Simulation summary

Compound; System; Functional; Remark; Formation energy ΔE_f with respect to 0.667 TiO2 + 0.333 SnO2, both in the rutile structure [meV per formula unit]
rutile TiO2/SnO2 (101) superlattice; 2/1 cation-layer stacking, stress-free; DFT (PBEsol); "not checked against measurements; the rutile cell can't hold a distortion that may lower it"; 68.7